crystal, system, theory, Bader charge of the reacting Ga atom at the transition state [e], Bader charge of the reacting N atom at the transition state [e]
"GaN(10-10), otherwise clean, with a single Sc in the closest top site of the same kind not bonded to the site", "reaction H* + H* → H2(g) (recombinative desorption) at two bonded surface atoms (Ga-H and N-H), 1.32 nm² surface cell", r²SCAN+rVV10, 1.61, -1.57